Simulation summary

At the PET-OMat-S (machine-learned potential) level, ScInPbCl₆ (P312, No. 149) shows an elastic stiffness c44 of 4.76 GPa, a Hill-averaged Poisson ratio of 0.356, a longitudinal sound velocity vl (polycrystalline) of 2.512 km s⁻¹, a speed of sound (shear waves, polycrystal) of 1.189 km s⁻¹ and an elastic Debye temperature θD of 123.8 K.

At the PET-OMAD-S (machine-learned potential) level, WPt (P4/nmm, No. 129) shows an elastic stiffness c44 of 57.13 GPa, a Hill-averaged Poisson ratio of 0.372, a longitudinal sound velocity vl (polycrystalline) of 4.329 km s⁻¹, a speed of sound (shear waves, polycrystal) of 1.953 km s⁻¹ and an elastic Debye temperature θD of 264.0 K.

At the DFT (PBEsol) level, AgIn₃As₂S₂ (P-4m2, No. 115) shows an elastic stiffness c44 of 25.19 GPa, a Hill-averaged Poisson ratio of 0.347, a longitudinal sound velocity vl (polycrystalline) of 4.006 km s⁻¹, a speed of sound (shear waves, polycrystal) of 1.937 km s⁻¹ and an elastic Debye temperature θD of 218.8 K.

At the MACE-MPA-0 (machine-learned potential) level, Sc2HfAlC (P4/mmm) shows an elastic stiffness c44 of 91.57 GPa, a Hill-averaged Poisson ratio of 0.194, a longitudinal sound velocity vl (polycrystalline) of 6.364 km s⁻¹, a speed of sound (shear waves, polycrystal) of 3.922 km s⁻¹ and an elastic Debye temperature θD of 492.6 K.